Relaxed structures from a DFT study of the etch step COF2(g) → COF (on 1 Ge) + F (on 1 Ge) (COF2 breaking its C-F bond) on bare Ge(111), with adatoms and rest atoms (2×2)

They can include metastable forms, forms that only their symmetry keeps from distorting, and reference structures, such as a clean host or a free molecule. Many lattices were held, and may come from another functional. Learned potentials proposed many of the starting structures, and made any amorphous part.

A slab (1 C, 2 F, 75 Ge, 12 H and 1 O atoms), relaxed in r2SCAN+rVV10 with the first 36 atoms held:
91
Lattice="13.8561 0 0 -6.928 11.9997 0 0 0 27.5" pbc="T T F"
H 0.021 0.011 6.003
H 6.934 0.01 6
H 3.463 1.998 6.003
H 10.391 2.024 6.003
H 0.006 4.01 6
H 6.949 4.011 6.003
H 3.463 6.024 6.003
H 10.391 5.998 6.003
H 0.022 8.011 6.003
H 6.934 8.01 6
H -3.465 10.024 6.003
H 3.463 9.998 6.003
Ge 0 0 7.544
Ge 6.928 0 7.544
Ge 3.464 2 7.544
Ge 10.392 2 7.544
Ge 0 4 7.544
Ge 6.928 4 7.544
Ge -3.464 6 7.544
Ge 3.464 6 7.544
Ge 0 8 7.544
Ge 6.928 8 7.544
Ge -3.464 10 7.544
Ge 3.464 10 7.544
Ge 4.619 0 8.36
Ge 11.547 0 8.36
Ge 1.155 2 8.36
Ge 8.083 2 8.36
Ge -2.309 4 8.36
Ge 4.619 4 8.36
Ge 1.155 6 8.36
Ge 8.083 6 8.36
Ge -2.309 8 8.36
Ge 4.619 8 8.36
Ge -5.773 10 8.36
Ge 1.155 10 8.36
Ge 4.7 0.001 10.803
Ge 8.042 1.929 10.803
Ge 1.117 2.071 10.801
Ge -2.229 4.002 10.801
Ge 4.623 4.002 10.842
Ge 1.115 5.931 10.801
Ge 8.043 6.071 10.803
Ge -2.31 8.006 10.842
Ge 4.699 8 10.802
Ge 8.042 9.929 10.803
Ge 1.115 10.069 10.802
Ge 4.617 11.997 10.839
Ge 9.235 3.998 11.247
Ge -4.62 11.998 11.248
Ge 2.309 7.998 11.252
Ge 9.255 -0.001 11.743
Ge 5.764 2.016 11.745
Ge 12.691 1.982 11.723
Ge 2.329 4.001 11.733
Ge -1.165 6.019 11.732
Ge 5.765 5.985 11.747
Ge -4.6 8 11.746
Ge -1.163 9.985 11.747
Ge 5.764 10.015 11.744
Ge 2.33 0.018 13.636
Ge 9.248 4.026 13.636
Ge 2.327 8.03 13.636
Ge -1.074 2.139 14.219
Ge 2.161 4.017 14.234
Ge -1.063 5.88 14.233
Ge 9.076 0.011 14.25
Ge 5.868 1.868 14.254
Ge 5.859 6.154 14.258
Ge 9.077 8.014 14.256
Ge 5.865 9.865 14.252
Ge -1.064 10.152 14.259
Ge 0.112 0.008 14.783
Ge 3.423 1.929 14.795
Ge 10.344 2.099 14.783
Ge 7.039 4.011 14.79
Ge 10.354 5.927 14.798
Ge 3.414 6.104 14.797
Ge 0.116 8.01 14.794
Ge 3.423 9.927 14.804
Ge -3.509 10.101 14.794
Ge 0 3.998 15.433
Ge 6.936 0.009 15.512
Ge 6.933 8.009 15.513
Ge 2.308 0.018 16.229
Ge 9.25 4.005 16.235
Ge 2.302 7.992 16.24
O 0.923 5.879 18.375
C 0.399 4.844 18.572
F 1.007 3.689 18.748
F -0.894 4.649 18.734

A slab (1 C, 2 F, 75 Ge, 12 H and 1 O atoms), relaxed in r2SCAN+rVV10 with the first 36 atoms held:
91
Lattice="13.8561 0 0 -6.928 11.9997 0 0 0 27.5" pbc="T T F"
H 0.021 0.011 6.003
H 6.934 0.01 6
H 3.463 1.998 6.003
H 10.391 2.024 6.003
H 0.006 4.01 6
H 6.949 4.011 6.003
H 3.463 6.024 6.003
H 10.391 5.998 6.003
H 0.022 8.011 6.003
H 6.934 8.01 6
H -3.465 10.024 6.003
H 3.463 9.998 6.003
Ge 0 0 7.544
Ge 6.928 0 7.544
Ge 3.464 2 7.544
Ge 10.392 2 7.544
Ge 0 4 7.544
Ge 6.928 4 7.544
Ge -3.464 6 7.544
Ge 3.464 6 7.544
Ge 0 8 7.544
Ge 6.928 8 7.544
Ge -3.464 10 7.544
Ge 3.464 10 7.544
Ge 4.619 0 8.36
Ge 11.547 0 8.36
Ge 1.155 2 8.36
Ge 8.083 2 8.36
Ge -2.309 4 8.36
Ge 4.619 4 8.36
Ge 1.155 6 8.36
Ge 8.083 6 8.36
Ge -2.309 8 8.36
Ge 4.619 8 8.36
Ge -5.773 10 8.36
Ge 1.155 10 8.36
Ge 4.705 0.001 10.803
Ge 8.044 1.926 10.798
Ge 1.11 2.05 10.786
Ge -2.242 3.991 10.79
Ge 4.649 4.009 10.826
Ge 1.139 5.978 10.807
Ge 8.034 6.074 10.808
Ge -2.315 8.024 10.831
Ge 4.667 8.01 10.821
Ge 8.038 9.926 10.798
Ge 1.138 10.047 10.82
Ge 4.611 11.986 10.836
Ge 9.226 3.998 11.243
Ge -4.616 11.988 11.237
Ge 2.31 8.004 11.478
Ge 2.339 3.994 11.618
Ge -1.171 6.02 11.646
Ge 9.253 0.004 11.744
Ge 5.767 2.018 11.74
Ge 12.686 1.975 11.716
Ge -4.601 8 11.744
Ge 5.77 10.014 11.744
Ge 5.752 6.002 11.764
Ge -1.147 9.989 11.751
Ge 9.217 4.034 13.633
Ge -4.585 11.989 13.625
Ge 2.438 8.201 13.897
Ge 2.336 3.979 14.075
Ge -1.166 6.014 14.113
Ge 5.896 1.849 14.246
Ge -1.141 2.02 14.226
Ge 5.782 9.891 14.237
Ge 2.217 11.953 14.237
Ge 5.861 6.146 14.299
Ge 9.045 8.023 14.252
Ge -1.084 10.176 14.273
Ge 3.453 1.878 14.783
Ge 10.29 2.096 14.786
Ge 7.034 4.001 14.808
Ge 10.301 5.929 14.802
Ge 3.402 6.078 14.804
Ge 0.098 8.04 14.761
Ge -3.521 10.091 14.806
Ge -6.793 11.957 14.785
Ge 0.045 4.044 14.858
Ge 3.481 10.021 15.217
Ge 6.989 0.012 15.492
Ge 6.904 8.054 15.5
Ge 2.304 0.021 16.233
Ge 9.256 3.997 16.248
Ge 1.706 7.056 16.562
C 0.355 4.404 16.843
O 0.52 5.697 17.1
F 1.451 3.662 17.265
F -0.697 3.932 17.589

A slab (1 C, 2 F, 75 Ge, 12 H and 1 O atoms), relaxed in r2SCAN+rVV10 with the first 36 atoms held:
91
Lattice="13.8561 0 0 -6.928 11.9997 0 0 0 27.5" pbc="T T F"
H 0.021 0.011 6.003
H 6.934 0.01 6
H 3.463 1.998 6.003
H 10.391 2.024 6.003
H 0.006 4.01 6
H 6.949 4.011 6.003
H 3.463 6.024 6.003
H 10.391 5.998 6.003
H 0.022 8.011 6.003
H 6.934 8.01 6
H -3.465 10.024 6.003
H 3.463 9.998 6.003
Ge 0 0 7.544
Ge 6.928 0 7.544
Ge 3.464 2 7.544
Ge 10.392 2 7.544
Ge 0 4 7.544
Ge 6.928 4 7.544
Ge -3.464 6 7.544
Ge 3.464 6 7.544
Ge 0 8 7.544
Ge 6.928 8 7.544
Ge -3.464 10 7.544
Ge 3.464 10 7.544
Ge 4.619 0 8.36
Ge 11.547 0 8.36
Ge 1.155 2 8.36
Ge 8.083 2 8.36
Ge -2.309 4 8.36
Ge 4.619 4 8.36
Ge 1.155 6 8.36
Ge 8.083 6 8.36
Ge -2.309 8 8.36
Ge 4.619 8 8.36
Ge -5.773 10 8.36
Ge 1.155 10 8.36
Ge 4.706 0.007 10.808
Ge 8.056 1.94 10.789
Ge 1.114 2.062 10.804
Ge -2.251 4.004 10.788
Ge 4.651 4.003 10.837
Ge 1.114 5.945 10.803
Ge 8.056 6.065 10.789
Ge -2.313 8.018 10.84
Ge 4.706 7.999 10.809
Ge 8.05 9.926 10.808
Ge 1.125 10.079 10.809
Ge 4.617 11.99 10.842
Ge 9.231 4.002 11.27
Ge 2.315 8.005 11.261
Ge -4.614 11.995 11.257
Ge 12.68 1.985 11.717
Ge 2.349 4.002 11.679
Ge -1.178 6.023 11.71
Ge -1.154 9.989 11.75
Ge 9.259 0.012 11.759
Ge 5.783 2.016 11.753
Ge 5.783 5.988 11.754
Ge -4.598 7.993 11.757
Ge 5.773 10.014 11.751
Ge 9.255 4.015 13.599
Ge -4.579 11.992 13.649
Ge 2.351 8.046 13.655
Ge 12.68 1.992 14.223
Ge 2.346 4.011 14.168
Ge -1.173 6.028 14.209
Ge 9.095 0.032 14.276
Ge 5.917 1.887 14.27
Ge 5.911 6.129 14.273
Ge 9.092 7.99 14.274
Ge 5.876 9.846 14.263
Ge -1.055 10.168 14.261
Ge 3.471 1.881 14.82
Ge 3.464 6.14 14.821
Ge 0.143 8.045 14.829
Ge 3.437 9.941 14.823
Ge -3.493 10.079 14.809
Ge -6.782 11.968 14.83
Ge 10.268 2.169 14.891
Ge 0.013 4.013 14.868
Ge 7.126 4.008 14.856
Ge 10.275 5.854 14.887
Ge 6.949 0.008 15.527
Ge 6.949 8.002 15.529
Ge 2.334 -0.001 16.259
Ge 2.321 8.006 16.276
Ge 9.23 4.012 16.453
C 0.189 4.144 16.86
F 0.357 2.907 17.445
O 0.227 5.12 17.528
F 9.273 4.015 18.221

A slab (1 C, 2 F, 75 Ge, 12 H and 1 O atoms), relaxed in r2SCAN+rVV10 with the first 36 atoms held:
91
Lattice="13.8561 0 0 -6.928 11.9997 0 0 0 27.5" pbc="T T F"
H 0.021 0.011 6.003
H 6.934 0.01 6
H 3.463 1.998 6.003
H 10.391 2.024 6.003
H 0.006 4.01 6
H 6.949 4.011 6.003
H 3.463 6.024 6.003
H 10.391 5.998 6.003
H 0.022 8.011 6.003
H 6.934 8.01 6
H -3.465 10.024 6.003
H 3.463 9.998 6.003
Ge 0 0 7.544
Ge 6.928 0 7.544
Ge 3.464 2 7.544
Ge 10.392 2 7.544
Ge 0 4 7.544
Ge 6.928 4 7.544
Ge -3.464 6 7.544
Ge 3.464 6 7.544
Ge 0 8 7.544
Ge 6.928 8 7.544
Ge -3.464 10 7.544
Ge 3.464 10 7.544
Ge 4.619 0 8.36
Ge 11.547 0 8.36
Ge 1.155 2 8.36
Ge 8.083 2 8.36
Ge -2.309 4 8.36
Ge 4.619 4 8.36
Ge 1.155 6 8.36
Ge 8.083 6 8.36
Ge -2.309 8 8.36
Ge 4.619 8 8.36
Ge -5.773 10 8.36
Ge 1.155 10 8.36
Ge 4.702 0.004 10.801
Ge 11.547 0.002 10.843
Ge 8.043 1.93 10.801
Ge 1.119 2.072 10.8
Ge -2.229 4.003 10.8
Ge 4.626 4.004 10.843
Ge 1.115 5.931 10.8
Ge 8.046 6.072 10.801
Ge -2.307 8.006 10.842
Ge 4.702 8.002 10.801
Ge 8.043 9.93 10.802
Ge 1.118 10.072 10.802
Ge 2.31 -0.001 11.243
Ge 9.237 3.999 11.246
Ge 2.312 7.999 11.244
Ge 9.256 0.002 11.747
Ge 5.766 2.017 11.744
Ge 12.695 1.987 11.733
Ge 2.332 4.002 11.735
Ge -1.164 6.018 11.735
Ge 5.769 5.988 11.743
Ge -4.599 8.001 11.744
Ge -1.161 9.988 11.742
Ge 5.765 10.017 11.741
Ge 2.317 0.013 13.631
Ge 9.24 4.015 13.631
Ge 2.314 8.021 13.633
Ge -1.071 2.145 14.236
Ge 2.157 4.011 14.237
Ge -1.071 5.872 14.237
Ge 5.861 6.154 14.25
Ge 5.861 9.863 14.247
Ge -1.069 10.155 14.249
Ge 9.073 0.015 14.255
Ge 5.863 1.867 14.252
Ge 9.075 8.007 14.251
Ge 0.104 0.007 14.784
Ge 3.418 1.92 14.789
Ge 10.345 2.101 14.79
Ge 7.034 4.009 14.789
Ge 10.346 5.919 14.792
Ge 3.417 6.099 14.784
Ge 0.104 8.009 14.783
Ge 3.417 9.925 14.793
Ge -3.513 10.095 14.786
Ge 6.927 0.008 15.512
Ge 0.007 4.007 15.457
Ge 6.931 8.01 15.51
Ge 2.309 0.008 16.223
Ge 9.259 4.016 16.235
Ge 2.309 8.002 16.23
O -2.096 4.598 18.376
F -0.881 2.755 18.634
C -1.078 4.058 18.612
F 0.045 4.644 18.969

A slab (1 C, 2 F, 75 Ge, 12 H and 1 O atoms), relaxed in r2SCAN+rVV10 with the first 36 atoms held:
91
Lattice="13.8561 0 0 -6.928 11.9997 0 0 0 27.5" pbc="T T F"
H 0.021 0.011 6.003
H 6.934 0.01 6
H 3.463 1.998 6.003
H 10.391 2.024 6.003
H 0.006 4.01 6
H 6.949 4.011 6.003
H 3.463 6.024 6.003
H 10.391 5.998 6.003
H 0.022 8.011 6.003
H 6.934 8.01 6
H -3.465 10.024 6.003
H 3.463 9.998 6.003
Ge 0 0 7.544
Ge 6.928 0 7.544
Ge 3.464 2 7.544
Ge 10.392 2 7.544
Ge 0 4 7.544
Ge 6.928 4 7.544
Ge -3.464 6 7.544
Ge 3.464 6 7.544
Ge 0 8 7.544
Ge 6.928 8 7.544
Ge -3.464 10 7.544
Ge 3.464 10 7.544
Ge 4.619 0 8.36
Ge 11.547 0 8.36
Ge 1.155 2 8.36
Ge 8.083 2 8.36
Ge -2.309 4 8.36
Ge 4.619 4 8.36
Ge 1.155 6 8.36
Ge 8.083 6 8.36
Ge -2.309 8 8.36
Ge 4.619 8 8.36
Ge -5.773 10 8.36
Ge 1.155 10 8.36
Ge 4.701 0.002 10.801
Ge 11.548 0.002 10.844
Ge 8.042 1.929 10.801
Ge 1.119 2.072 10.801
Ge -2.228 4.004 10.8
Ge 4.621 4.003 10.844
Ge 1.114 5.929 10.801
Ge 8.044 6.072 10.8
Ge -2.306 8.003 10.844
Ge 4.7 8.001 10.8
Ge 8.042 9.929 10.802
Ge 1.119 10.07 10.802
Ge 9.236 3.999 11.24
Ge 2.311 7.996 11.244
Ge -4.618 11.997 11.242
Ge 9.256 0.001 11.744
Ge 5.764 2.016 11.743
Ge 12.695 1.988 11.735
Ge 2.328 4.001 11.744
Ge -1.163 6.016 11.744
Ge 5.767 5.987 11.742
Ge -4.598 8 11.741
Ge -1.16 9.986 11.742
Ge 5.764 10.014 11.743
Ge 2.32 0.013 13.632
Ge 9.243 4.019 13.628
Ge 2.316 8.018 13.632
Ge 5.861 1.864 14.25
Ge -1.069 2.152 14.238
Ge 5.86 6.154 14.249
Ge 9.069 8.006 14.246
Ge 5.861 9.86 14.249
Ge -1.067 10.148 14.248
Ge 9.072 0.012 14.25
Ge 2.139 4.012 14.251
Ge -1.063 5.862 14.25
Ge 0.106 0.006 14.772
Ge 3.415 1.925 14.789
Ge 10.343 2.098 14.773
Ge 7.033 4.008 14.783
Ge 10.347 5.922 14.788
Ge 3.415 6.098 14.784
Ge 0.11 8.006 14.791
Ge 3.419 9.925 14.79
Ge -3.512 10.088 14.782
Ge 6.927 0.005 15.509
Ge -0.003 3.999 15.504
Ge 6.932 8.005 15.516
Ge 2.314 0.001 16.221
Ge 9.241 4.002 16.223
Ge 2.321 8.015 16.23
F 11.672 0.489 17.515
O 5.353 10.388 17.916
C 5.517 11.546 18.023
F 13.419 0.14 18.679

A slab (1 C, 2 F, 75 Ge, 12 H and 1 O atoms), relaxed in r2SCAN+rVV10 with the first 36 atoms held:
91
Lattice="13.8561 0 0 -6.928 11.9997 0 0 0 27.5" pbc="T T F"
H 0.021 0.011 6.003
H 6.934 0.01 6
H 3.463 1.998 6.003
H 10.391 2.024 6.003
H 0.006 4.01 6
H 6.949 4.011 6.003
H 3.463 6.024 6.003
H 10.391 5.998 6.003
H 0.022 8.011 6.003
H 6.934 8.01 6
H -3.465 10.024 6.003
H 3.463 9.998 6.003
Ge 0 0 7.544
Ge 6.928 0 7.544
Ge 3.464 2 7.544
Ge 10.392 2 7.544
Ge 0 4 7.544
Ge 6.928 4 7.544
Ge -3.464 6 7.544
Ge 3.464 6 7.544
Ge 0 8 7.544
Ge 6.928 8 7.544
Ge -3.464 10 7.544
Ge 3.464 10 7.544
Ge 4.619 0 8.36
Ge 11.547 0 8.36
Ge 1.155 2 8.36
Ge 8.083 2 8.36
Ge -2.309 4 8.36
Ge 4.619 4 8.36
Ge 1.155 6 8.36
Ge 8.083 6 8.36
Ge -2.309 8 8.36
Ge 4.619 8 8.36
Ge -5.773 10 8.36
Ge 1.155 10 8.36
Ge 4.7 0.005 10.802
Ge 11.547 0.004 10.843
Ge 8.041 1.933 10.802
Ge 1.118 2.074 10.8
Ge -2.228 4.004 10.801
Ge 4.621 4.005 10.844
Ge 1.115 5.933 10.801
Ge 8.043 6.074 10.802
Ge -2.308 8.006 10.844
Ge 4.7 8.004 10.802
Ge 8.042 9.932 10.802
Ge 1.116 10.074 10.801
Ge 2.309 0 11.245
Ge 9.237 4.001 11.243
Ge 2.309 8.002 11.244
Ge 9.255 0.004 11.744
Ge 5.764 2.019 11.745
Ge 12.695 1.987 11.737
Ge 2.328 4.003 11.742
Ge -1.163 6.019 11.74
Ge 5.765 5.988 11.745
Ge -4.601 8.003 11.743
Ge -1.162 9.989 11.743
Ge 5.764 10.018 11.743
Ge 2.323 0.023 13.635
Ge 9.246 4.02 13.632
Ge 2.321 8.022 13.631
Ge 9.07 0.013 14.25
Ge -1.073 2.145 14.242
Ge 2.151 4.014 14.244
Ge -1.068 5.875 14.246
Ge 9.072 8.014 14.25
Ge 5.862 9.867 14.249
Ge 5.861 1.869 14.251
Ge 5.858 6.153 14.253
Ge -1.067 10.151 14.25
Ge 0.113 0.007 14.789
Ge 3.418 1.93 14.799
Ge 10.341 2.099 14.786
Ge 7.035 4.01 14.785
Ge 10.345 5.926 14.792
Ge 3.413 6.1 14.787
Ge 0.112 8.01 14.79
Ge 3.419 9.929 14.791
Ge -3.513 10.1 14.787
Ge 6.927 0.01 15.51
Ge -0.003 4.006 15.469
Ge 6.929 8.009 15.509
Ge 2.318 0.014 16.229
Ge 9.238 4.008 16.229
Ge 2.316 8.006 16.23
O 2.887 4.059 17.73
C 1.876 4.28 18.288
F 1.334 5.468 18.469
F 1.114 3.394 18.891
